According to DFT (PBEsol), Mg5STe4 [I-4m2] has a harmonic mean of the directional hole effective masses of 0.456 m_e.